DFT results

## TaC in Fm-3m, #225, interstitial chlorine (Cl_i) diffusion, resting state: Cl_C + kicked-out C
DFT-r2SCAN results
remark: not checked against measurements; the small cell strains the interstitial, raising its energy; the small cell strains the saddle, raising its energy; a lower path may have been missed
classical energy barrier to three-dimensional migration (no ZPE): 3.65 eV
3D migration energy barrier Em with zero-point correction: 3.65 eV

## CuAl2 in I4/mcm, #140, interstitial bromine (Br_i) diffusion
r2SCAN+rVV10 on rescaled r2SCAN geometries results
remark: not checked against measurements; the small cell strains the interstitial, raising its energy; the small cell strains the saddle, raising its energy; the whole cell distorts at a saddle, so it may depend much on the cell's size; one hop wasn't confirmed by a DFT saddle, so a barrier may be higher
classical energy barrier to three-dimensional migration (no ZPE): 2.07 eV
migration energy Em for three-dimensional diffusion including r2SCAN ZPE: 2.05 eV

## TiAlN2 in I41/amd, #141, interstitial hydrogen (H_i) diffusion
DFT-r2SCAN results
remark: not checked against measurements
classical energy barrier to three-dimensional migration (no ZPE): 0.50 eV
3D migration energy barrier Em with zero-point correction: 0.40 eV

## PtAl2 in Fm-3m, #225, interstitial hydrogen (H_i) diffusion
r2SCAN+rVV10 on rescaled r2SCAN geometries results
remark: not checked against measurements
classical energy barrier to three-dimensional migration (no ZPE): 0.24 eV

## Zr in P63/mmc, #194, interstitial nitrogen (N_i) diffusion
PBEsol on rescaled r2SCAN geometries results
remark: the same calculation in r2SCAN missed its lab check on diffusivities
classical energy barrier to three-dimensional migration (no ZPE): 2.46 eV
migration energy Em for three-dimensional diffusion including r2SCAN ZPE: 2.45 eV

## RuAl in Pm-3m, #221, interstitial sulfur (S_i) diffusion
PBEsol on rescaled r2SCAN geometries results
remark: not checked against measurements
classical energy barrier to three-dimensional migration (no ZPE): 1.16 eV
migration energy Em for three-dimensional diffusion including r2SCAN ZPE: 1.14 eV

## WN in Pm-3m, #221, interstitial hydrogen (H_i) diffusion
r2SCAN+rVV10 on rescaled r2SCAN geometries results
remark: not checked against measurements
classical energy barrier to three-dimensional migration (no ZPE): 1.84 eV
migration energy Em for three-dimensional diffusion including r2SCAN ZPE: 1.79 eV

## W in Im-3m, F migration by the interstitial mechanism
RPBE on rescaled r2SCAN geometries results
remark: not checked against measurements
classical energy barrier to three-dimensional migration (no ZPE): 0.32 eV
migration energy Em for three-dimensional diffusion including r2SCAN ZPE: 0.29 eV

## TiN in Fm-3m, #225, interstitial chlorine (Cl_i) diffusion, resting state: Cl_N + kicked-out N
r2SCAN+rVV10 on rescaled r2SCAN geometries results
remark: not checked against measurements; the small cell strains the interstitial, raising its energy; the small cell strains the saddle, raising its energy
classical energy barrier to three-dimensional migration (no ZPE): 2.79 eV
migration energy Em for three-dimensional diffusion including r2SCAN ZPE: 2.78 eV

## CoAl in Pm-3m, #221, interstitial carbon (C_i) diffusion
r2SCAN+rVV10 on rescaled r2SCAN geometries results
remark: not checked against measurements; run without spin, though r2SCAN would give the crystal moments
classical energy barrier to three-dimensional migration (no ZPE): 0.69 eV
migration energy Em for three-dimensional diffusion including r2SCAN ZPE: 0.66 eV

## TiSi2 in Fddd, Br migration by the interstitial mechanism, at rest Br takes a site of Si and pushes that atom out
PBEsol on rescaled r2SCAN geometries results
remark: not checked against measurements; the small cell strains the saddle, raising its energy
classical energy barrier to three-dimensional migration (no ZPE): 2.23 eV
migration energy Em for three-dimensional diffusion including r2SCAN ZPE: 2.22 eV

## Co in P63/mmc, #194, interstitial hydrogen (H_i) diffusion, FM spin configuration
PBEsol on rescaled RPBE geometries results
remark: the same calculation in RPBE missed its lab check on activation energies
classical energy barrier to three-dimensional migration (no ZPE): 0.62 eV
Em for 3D diffusion (incl. RPBE ZPE): 0.65 eV

## Au in Fm-3m, #225, interstitial hydrogen (H_i) diffusion
RPBE on rescaled r2SCAN geometries results
remark: the same calculation in r2SCAN missed its lab check on activation energies
classical energy barrier to three-dimensional migration (no ZPE): 0.15 eV
migration energy Em for three-dimensional diffusion including r2SCAN ZPE: 0.12 eV

## Cu in Fm-3m, Cl migration by the interstitial mechanism
DFT-r2SCAN results
remark: not checked against measurements; the small cell strains the interstitial, raising its energy; the small cell strains the saddle, raising its energy
classical energy barrier to three-dimensional migration (no ZPE): 0.32 eV
3D migration energy barrier Em with zero-point correction: 0.31 eV

## Ti in P63/mmc, #194, interstitial boron (B_i) diffusion
r2SCAN+rVV10 on rescaled r2SCAN geometries results
remark: the same calculation in r2SCAN missed its lab check on diffusivities
classical energy barrier to three-dimensional migration (no ZPE): 1.43 eV
migration energy Em for three-dimensional diffusion including r2SCAN ZPE: 1.39 eV

## Ru2Al3 in I4/mmm, #139, interstitial oxygen (O_i) diffusion
DFT-r2SCAN results
remark: not checked against measurements
classical energy barrier to three-dimensional migration (no ZPE): 2.47 eV
3D migration energy barrier Em with zero-point correction: 2.45 eV

## VN in P-6m2, #187, interstitial hydrogen (H_i) diffusion
PBEsol on rescaled r2SCAN geometries results
remark: not checked against measurements
classical energy barrier to three-dimensional migration (no ZPE): 1.80 eV
migration energy Em for three-dimensional diffusion including r2SCAN ZPE: 1.82 eV

## Nb in Im-3m, #229, interstitial nitrogen (N_i) diffusion
RPBE on rescaled r2SCAN geometries results
remark: the same calculation in r2SCAN missed its lab check on diffusivities
classical energy barrier to three-dimensional migration (no ZPE): 1.33 eV
migration energy Em for three-dimensional diffusion including r2SCAN ZPE: 1.30 eV

## WC in P-6m2, #187, interstitial oxygen (O_i) diffusion
PBEsol on rescaled r2SCAN geometries results
remark: not checked against measurements; a lower path may have been missed
classical energy barrier to three-dimensional migration (no ZPE): 2.80 eV
migration energy Em for three-dimensional diffusion including r2SCAN ZPE: 2.75 eV

## TiAl in P4/mmm, #123, interstitial fluorine (F_i) diffusion
RPBE on rescaled r2SCAN geometries results
remark: not checked against measurements; run without spin, though r2SCAN would give the crystal moments
classical energy barrier to three-dimensional migration (no ZPE): 0.54 eV
migration energy Em for three-dimensional diffusion including r2SCAN ZPE: 0.53 eV

## Mo in Im-3m, #229, interstitial sulfur (S_i) diffusion
r2SCAN+rVV10 on rescaled r2SCAN geometries results
remark: not checked against measurements; the barrier differs much at the rougher settings that chose the path
classical energy barrier to three-dimensional migration (no ZPE): 0.26 eV
migration energy Em for three-dimensional diffusion including r2SCAN ZPE: 0.24 eV

## NiSi in Pnma, F migration by the interstitial mechanism, on the way F takes a site of Si and pushes that atom out
PBEsol on rescaled r2SCAN geometries results
remark: not checked against measurements
classical energy barrier to three-dimensional migration (no ZPE): 0.65 eV
migration energy Em for three-dimensional diffusion including r2SCAN ZPE: 0.62 eV

## Ti2N in P42/mnm, #136, interstitial hydrogen (H_i) diffusion
r2SCAN+rVV10 on rescaled r2SCAN geometries results
remark: not checked against measurements
classical energy barrier to three-dimensional migration (no ZPE): 0.92 eV
migration energy Em for three-dimensional diffusion including r2SCAN ZPE: 0.94 eV

## Al3Sc in Pm-3m, #221, interstitial hydrogen (H_i) diffusion
RPBE on rescaled r2SCAN geometries results
remark: not checked against measurements
classical energy barrier to three-dimensional migration (no ZPE): 0.14 eV
migration energy Em for three-dimensional diffusion including r2SCAN ZPE: 0.13 eV